r2SCAN predicts that the Mg$_{\mathrm{Si}}$-H$_{\mathrm{i}}$ associate in α-quartz SiO$_2$ (P3$_2$21, #154) (lowest-energy structure taken separately for each charge) (remark: the supercell may bias an open shell's anisotropy; not checked against measurements) has a slope of the formation energy with tensile biaxial strain in the (001) plane (charge 0) of -128 meV/%, a slope of the formation energy with tensile strain under uniaxial stress along [100] (charge 0, minimum over orientations) of -84 meV/% and a slope of the formation energy with tensile strain under uniaxial stress along [100] (charge 0, maximum over orientations) of -5 meV/%.
HSE06 gives Mg on In's site next to Sn on In's site in bixbyite In2O3 (Ia-3) (in its lowest form at each charge) (remark: the supercell may bias an open shell's anisotropy; not checked against measurements) a slope of the formation energy with tensile biaxial strain in the (001) plane (charge +1, Fermi level at the valence band top, minimum over orientations) of 41 meV/%, a slope of the formation energy with tensile biaxial strain in the (001) plane (charge +1, Fermi level at the valence band top, maximum over orientations) of 107 meV/%, a slope of the formation energy with tensile strain under uniaxial stress along [110] (charge +1, Fermi level at the valence band top, minimum over orientations) of -6 meV/% and a slope of the formation energy with tensile strain under uniaxial stress along [110] (charge +1, Fermi level at the valence band top, maximum over orientations) of 62 meV/%.
DD-r²SCAN predicts that Al on Ge's site next to N on O's site in α-quartz GeO2 (P3121) (in its lowest form at each charge) (remark: the supercell may bias an open shell's anisotropy; depends on the cell's size; not checked against measurements) has a slope of the formation energy with tensile biaxial strain in the (001) plane (charge +1, Fermi level at the valence band top) of -43 meV/%, a slope of the formation energy with tensile strain under uniaxial stress along [100] (charge +1, Fermi level at the valence band top, minimum over orientations) of -50 meV/% and a slope of the formation energy with tensile strain under uniaxial stress along [100] (charge +1, Fermi level at the valence band top, maximum over orientations) of 33 meV/%.
HSE06 gives the Ti$_{\mathrm{Zr}}$-V$_{\mathrm{O}}$ associate in monoclinic ZrO$_2$ (lowest-energy structure taken separately for each charge) (remark: the supercell may bias an open shell's anisotropy; not checked against measurements) a slope of the formation energy with tensile biaxial strain in the (001) plane (charge 0) of 43 meV/% and a slope of the formation energy with tensile strain under uniaxial stress along [100] (charge 0) of 8 meV/%.